The S–Sn complex (S_Si–Sn_Si) in Si (charge +1, spin 1/2, about C3v symmetry, nucleus: Si with 3 Si at 2.34 to 2.35 Å and 1 S at 2.41 Å, with the most spin, mean of 3 alike) was studied in DD-PBE0 on HSE06 geometries (remark: probably depends on the cell's size), where its Voronoi spin population of the atom equals 0.112 electrons.
The Te–vacancy complex (Te_As–Vac_Ga) in AsGa (charge -1, spin 1/2, about Cs symmetry, nucleus: Ga with 4 As at 2.44 to 2.49 Å, 5.95 Å from the atom with the most spin, mean of 2 alike) was studied in DD-PBE0 on HSE06 geometries (remark: sensitive to the k-mesh), where its Voronoi spin population of the atom equals 0.018 electrons.
The Ca–F complex (Ca_Y–F_O) in cubic O3Y2 (charge -1, spin 1/2, on the Y site with 6 O at a mean 2.28 Å, about C1 symmetry, nucleus: F with 1 Ca at 2.30 Å and 3 Y at 2.34 to 2.42 Å, part of the defect, 2.34 Å from the atom with the most spin) was studied in HSE06, where its Voronoi spin population of the atom equals 0.092 electrons, its l = 0 projected spin population in the atom's PAW sphere equals 0.002 electrons and its p-orbital spin population in the atom's PAW sphere equals 0.012 electrons.
The F–vacancy complex (F_O–Vac_Zr) in O4SiZr [I4_1/amd] (charge 0, spin 1/2, about C1 symmetry, nucleus: F with 1 Si at 1.62 Å and 1 Zr at 2.48 Å, part of the defect, 3.17 Å from the atom with the most spin) was studied in HSE06 (remark: this charge is never the stable one), where its Voronoi spin population of the atom equals 0.001 electrons.
Mg on Si's site next to Sn on Si's site in α-quartz SiO2 [P3221] (charge -1, spin 1/2, about C1 symmetry, nucleus: Si with 4 O at 1.60 to 1.63 Å, 3.37 Å from the atom with the most spin) was studied in HSE06 (remark: HSE06, which gave the structure, may spread the hole too far), where its Voronoi spin population of the atom equals 0.003 electrons, its l = 0 projected spin population in the atom's PAW sphere equals -0.001 electrons, its p-orbital spin population in the atom's PAW sphere equals -0.001 electrons and its atomic d spin population ρd (PAW sphere) equals 0.005 electrons.
Within HSE06, the P–vacancy complex (P_Si–Vac_Hf) in hafnon (HfO4Si) (charge 0, spin 1/2, about C1 symmetry, nucleus: Si with 4 O at 1.61 to 1.70 Å, 1.7 Å from the atom with the most spin) (remark: this charge is never the stable one) is found to have a Voronoi spin population of the atom of -0.004 electrons, a l = 0 projected spin population in the atom's PAW sphere of -0.004 electrons, a p-orbital spin population in the atom's PAW sphere of -0.009 electrons and an atomic d spin population ρd (PAW sphere) of 0.003 electrons.
Within HSE06, the Cd–O complex (Cd_Ga–O_P) in GaP (charge -1, spin 1/2, about C3v symmetry, nucleus: P with 4 Ga at 2.36 to 2.40 Å, 2.4 Å from the atom with the most spin, mean of 6 alike) (remark: this charge is never the stable one; probably depends on the cell's size) is found to have a Voronoi spin population of the atom of 0.024 electrons, a l = 0 projected spin population in the atom's PAW sphere of 0.003 electrons, a p-orbital spin population in the atom's PAW sphere of 0.005 electrons and an atomic d spin population ρd (PAW sphere) of 0.002 electrons.
The Zr–vacancy complex (Zr_Hf–Vac_O) in monoclinic HfO2 (charge +1, spin 1/2, on the O site with 3 Hf at a mean 2.08 Å, about C1 symmetry, nucleus: Hf with 6 O at 2.03 to 2.22 Å, 3.43 Å from the atom with the most spin) was studied in r²SCAN on HSE06 geometries, where its Voronoi spin population of the atom equals 0.181 electrons.
A substitutional Be impurity at the Si site paired with a substitutional vanadium impurity at the Si site in 4H-CSi (4H polytype, charge -2, spin 1/2, on the hexagonal site of Si and the quasi-cubic site of Si, about Cs symmetry, nucleus: Si with 4 C at 1.85 to 1.89 Å, 3.15 Å from the atom with the most spin, mean of 2 alike) was studied in DD-PBE0 on HSE06 geometries, where its Voronoi spin population of the atom equals 0.007 electrons.
Within PBEsol on HSE06 geometries, a substitutional Cr impurity at the Ti site (Cr_Ti) in tetragonal O3SrTi [I4/mcm] (charge 0, spin 1, about C1 symmetry, nucleus: Cr with 6 O at 1.80 to 2.01 Å, part of the defect and with the most spin) (remark: some of the distortion may be the host's own) is found to have a Voronoi spin population of the atom of 1.731 electrons.
Within PBEsol on HSE06 geometries, a substitutional Os impurity at the Al site (Os_Al) in corundum (Al2O3) (charge 0, spin 1/2, about C3 symmetry, nucleus: Os with 6 O at 2.02 to 2.04 Å, part of the defect and with the most spin) is found to have a Voronoi spin population of the atom of 0.731 electrons.
Within r²SCAN on HSE06 geometries, the Sc–Zr complex (Sc_Al–Zr_Al) in AlN (charge -1, spin 1, about Cs symmetry, nucleus: Zr with 5 N at 2.09 to 2.71 Å, part of the defect and with the most spin) is found to have a Voronoi spin population of the atom of 0.826 electrons.
Within HSE06, a substitutional Cu impurity at the Ge site (Cu_Ge) in rutile GeO2 [P4_2/mnm] (charge +1, spin 2, about C2v symmetry, nucleus: Cu with 6 O at 1.90 to 1.98 Å, part of the defect and with the most spin) is found to have a Voronoi spin population of the atom of 1.119 electrons, a l = 0 projected spin population in the atom's PAW sphere of -0.010 electrons, a p-orbital spin population in the atom's PAW sphere of -0.015 electrons and an atomic d spin population ρd (PAW sphere) of 1.145 electrons.
Within HSE06, Sc on Hf's site next to Ti on Hf's site in HfZrO4 [Pc] (polar orthorhombic phase, Hf and Zr in alternate (001) planes, charge 0, spin 1/2, about C1 symmetry, nucleus: Ti with 7 O at 1.86 to 2.34 Å, part of the defect, 2.16 Å from the atom with the most spin) (remark: a lower, rearranged state exists) is found to have a Voronoi spin population of the atom of -0.032 electrons, a l = 0 projected spin population in the atom's PAW sphere of -0.001 electrons, a p-orbital spin population in the atom's PAW sphere of -0.003 electrons and an atomic d spin population ρd (PAW sphere) of -0.031 electrons.
Within PBEsol on HSE06 geometries, the Sn–vacancy complex (Sn_Ge–Vac_Si) in zinc-blende Si0.5Ge0.5 (an ordered alloy, charge +1, spin 1/2, about Cs symmetry, nucleus: Ge with 3 Si at 2.40 to 2.43 Å, with the most spin) (remark: sensitive to the k-mesh) is found to have a Voronoi spin population of the atom of 0.191 electrons.
Within HSE06, the La–Si complex (La_Zr–Si_Zr) in monoclinic O2Zr [P2_1/c] (charge 0, spin 1/2, about C1 symmetry, nucleus: La with 8 O at 2.22 to 2.94 Å, part of the defect, 4.59 Å from the atom with the most spin) (remark: a lower, rearranged state exists) is found to have a Voronoi spin population of the atom of 0.008 electrons, a l = 0 projected spin population in the atom's PAW sphere of 0.001 electrons, a p-orbital spin population in the atom's PAW sphere of 0.004 electrons, an atomic d spin population ρd (PAW sphere) of 0.002 electrons and a f-electron spin density integrated over the atomic PAW sphere of 0.001 electrons.
Within PBEsol on HSE06 geometries, Pt on Zn's site in wurtzite ZnO [P63mc] (charge -1, spin 1/2, about Cs symmetry, nucleus: Zn with 4 O at 1.98 to 1.99 Å, 2.85 Å from the atom with the most spin, mean of 2 alike) is found to have a Voronoi spin population of the atom of 0.027 electrons.
Within DD-PBE0 on HSE06 geometries, the Fe–Ge complex (Fe_Ga–Ge_Ga) in monoclinic Ga2O3 (charge 0, spin 2, on the Ga site with 4 O at a mean 1.84 Å and the Ga site with 6 O at a mean 2.00 Å, about C1 symmetry, nucleus: Fe with 6 O at 2.00 to 2.20 Å, part of the defect and with the most spin) is found to have a Voronoi spin population of the atom of 3.705 electrons.
Within HSE06, vanadium (V, which isn't a vacancy) on Si's site in Si2N2O [Cmc21] (charge -1, spin 1, about C1 symmetry, nucleus: Si with 1 O at 1.63 Å and 3 N at 1.68 to 1.74 Å, 3.06 Å from the atom with the most spin) is found to have a Voronoi spin population of the atom of 0.006 electrons, a l = 0 projected spin population in the atom's PAW sphere of 0.003 electrons, a p-orbital spin population in the atom's PAW sphere of 0.004 electrons and an atomic d spin population ρd (PAW sphere) of 0.001 electrons.
Within r²SCAN on HSE06 geometries, Pd on Mg's site in MgO [Fm-3m] (charge +1, spin 1/2, about D4h symmetry, nucleus: Pd with 6 O at 2.05 to 2.21 Å, part of the defect and with the most spin) is found to have a Voronoi spin population of the atom of 0.605 electrons.
Zn on Ga's site next to Zn on Ga's site in wurtzite GaN [P63mc] (charge 0, spin 1, about Cs symmetry, nucleus: Ga with 4 N at 1.93 to 1.95 Å, 1.93 Å from the atom with the most spin) was studied in DD-PBE0 on HSE06 geometries (remark: probably depends on the cell's size), where its Voronoi spin population of the atom equals -0.005 electrons.
The In–Nb complex (In_Sn–Nb_Sn) in tetragonal rutile O2Sn (charge +1, spin 1/2, about Cs symmetry, nucleus: Nb with 6 O at 1.90 to 2.05 Å, part of the defect, 5.02 Å from the atom with the most spin) was studied in r²SCAN on HSE06 geometries, where its Voronoi spin population of the atom equals -0.001 electrons.
Ni on La's site in hexagonal La2O3 [P-3m1] (charge -2, spin 1/2, about C1 symmetry, nucleus: La with 7 O at 2.37 to 2.74 Å and 1 Ni at 3.00 Å, 3.0 Å from the atom with the most spin) was studied in PBEsol on HSE06 geometries, where its Voronoi spin population of the atom equals -0.008 electrons.